Simulation summary

bond-breaking step CH₃CH₂I* → CH₃CHI* + hydrogen adatom on ruthenium (0001) with a preadsorbed CO density of 9.8 nm⁻², A = 1.02 nm² | RPBE//rev-vdW-DF2 (remark: not checked against measurements; an adsorbed state may be short-lived) | reaction energy at infinite separation of the adsorbed species: 1.43 eV
the reaction Si3H8* → SiH3SiH2* + SiH3* on Si-terminated IrSi(011) (axes b < a < c) precovered with 7.6 Si per nm², 1.57 nm² cell | rev-vdW-DF2 (remark: not checked against measurements) | reaction energy at infinite separation of the adsorbed species: -1.11 eV
reaction Hf(CH3)(NH3)Cp2* → Hf(CH3)Cp2* + NH3* on Hf/N-terminated HfN(100) | r2SCAN+rVV10//rev-vdW-DF2 (remark: this method puts whole depositions too far uphill) | reaction energy at infinite separation of the adsorbed species: -1.39 eV
dissociation SiH₃Cl* → SiH₂Cl* + H* on the mixed Ru/Si-terminated RuSi(110) surface (CsCl structure) precovered with 6.2 CO per nm², A = 0.97 nm² | rev-vdW-DF2 (remark: not checked against measurements; it may split as it lands) | reaction energy at infinite separation of the adsorbed species: -0.30 eV